- HfVRe in Imma: DFT-PBEsol atomic volume 16.3 A^3/atom
- AlB7P8 in P-6m2: DFT (LDA) (remark: doubtful: it includes the strain energy of another functional's geometry) heat of formation 0.15 eV per atom
- Cu4SnAs10 in R3m, No. 160: DFT (LDA) (remark: without LO-TO splitting) ω_max(Γ) 296 1/cm
- NiPt3GeSi3 in Pm, No. 6, -3.6% biaxial strain in the (010) plane: PET-OMat-S (machine-learned potential) atomic volume 14.5 A^3/atom
- pyrochlore Lu2Zr2O7: r2SCAN0 calculated band gap 4.89 eV
- Ba2HgB2O6 in R-3m, No. 166: DFT-PBE heat of formation -2.22 eV per atom
- ordered GaSe0.75S0.25 in P-6m2, No. 187: PET-MAD-S 1.6+D3(BJ) (machine-learned potential) Hill-averaged shear modulus GH 21.02 GPa, Young's modulus (Voigt–Reuss–Hill average) 52.72 GPa, single-crystal elastic constant C11 105.1 GPa, single-crystal elastic constant C12 29.16 GPa, single-crystal elastic constant C13 11.03 GPa, single-crystal elastic constant C33 44.25 GPa
- Ni: optB88-vdW net spin moment 0.61 μ_B/atom [measured: saturation moment per atom 0.61 μB (fcc, 298 K)]
- Zr3NbC4 in R-3m, No. 166, +1.2% uniaxial strain along [1-100]: DFT-PBE atomic volume 12.7 A^3/atom
- BaAuTeF in P4/nmm, No. 129: DFT-PBE me* 0.35 m_0
- ZrSnS2Se2 in P3m1, No. 156, +2% uniaxial strain along [1-100]: GW (G0W0 from PBE) calculated band gap 1.06 eV
- ScInAlN3 in P3m1, No. 156, +1.5% uniaxial strain along [11-20]: MACE-MPA-0 (machine-learned potential) atomic volume 11.1 A^3/atom
- RuAg in P4/mmm: DFT-PBE (remark: doubtful) largest atomic spin magnetic moment 0.212 μB
- rock-salt LiCl in Fm-3m: PBEsol0 calculated Eg (direct) 8.502 eV [measured: band gap 9.5 eV (NaCl structure, approximate value)]
- TmPr4Fe10As10 in I4/m, No. 87: DFT-PBE atomic volume 16.6 A^3/atom
- CuInO2 in P4mm, No. 99: DFT-PBEsol near-Fermi-level density of states (DOS, window half-width ≈ 0.2 eV) 0.299 states/eV per atom, Fermi velocity averaged over the Fermi surface 5.670 10⁵ m/s
- demicheleite-(I) (BiSI), +1.5% uniaxial strain along [010]: PBE+D3(BJ) lowest optical phonon frequency at Γ (imaginary shown as negative) 26.38 1/cm, ⟨ε∞⟩ 10.48, directionally averaged long-wavelength refractive index 3.237
- double perovskite Cs2CuBiCl6 in Fm-3m, at 8 GPa: PBE+D3 calculated band gap 0.78 eV
- Cu5Sn3 in P-6m2, No. 187: PW91 near-Fermi-level density of states (DOS, window half-width ≈ 0.2 eV) 0.300 states/eV per atom
- Cd2AsPTe6 in Cm: rev-vdW-DF2 atomic volume 32.8 A^3/atom
- HfCrC2 in R-3m: DFT-PBE heat of formation -0.36 eV per atom
- Al8C4S3O in R3m, No. 160, +1% biaxial strain in the (0001) plane: DFT-PBEsol cell parameter a 6.829 Å, lattice constant c 17.94 Å, crystal density 2.586 g/cc, nearest-neighbor distance averaged over all atoms 2.001 Å, min. Al–1NN distance 1.886 Å, longest Al–neighbour distance in the first coordination sphere 2.012 Å
- Ru2PdNiSi8 in P2/m, No. 10: DFT-PBEsol near-Fermi-level density of states (DOS, window half-width ≈ 0.4 eV) 0.358 states/eV per atom
- Ru2Ni3Si10 in I4/mmm, No. 139: SCAN near-Fermi-level density of states (DOS, window half-width ≈ 0.4 eV) 0.297 states/eV per atom